amorphous indium gallium oxide with an atomic In:Ga ratio of 1:5, O atom (bonded to 1 In and 2 Ga; 3.99 Å from the defect) at an O vacancy holding one H (charge -1; as H on metal; the missing O was bonded to 1 In and 2 Ga; nearest metals Ga at 1.8 Å, In at 2.1 Å, Ga at 2.1 Å, Ga at 3.4 Å and Ga at 3.6 Å) by HSE06 on r2SCAN geometries (remark: such values missed their lab check; a learned potential made the glass; metals trap two of the electrons, and in HSE06 such forms are almost never as stable as charge +1) -> ¹⁷O quadrupole coupling C_Q (eQV_zz/h) 5.57 MHz